r2SCAN meta-GGA run on SiGeAs2O (space group P21) finished: effective mass of electrons = 0.38 mₑ
Stillinger-Weber (force field) run on ordered ZnS0.5Se0.5 (space group P3m1), (0001) plane strained biaxially by +0.5% finished: average volume per atom = 21.6 A^3/atom